Computed values

The reaction BuCCH → C6H10(HO)* (in which the surface's Si-O bond parts, with what it took from the surface in brackets; BuCCH = 1-hexyne) on a-SiO2 (4.1 OH/nm²) (1.45 nm² cell) was studied in optB88-vdW//r2SCAN+rVV10 (remark: not checked against measurements; one patch of a glass that a learned potential made; the slab has a lower form), where its ΔE_rxn (separated reactants → adsorbed products) equals -0.84 eV.
the reaction Ti(NH2)CpCl2* → Ti(HCl)Cp(NH)Cl* on N/Ti-terminated TiN(100) was studied in rev-vdW-DF2 (remark: this method puts whole depositions too far uphill), where its reaction energy for separately adsorbed reactants and products equals 4.32 eV.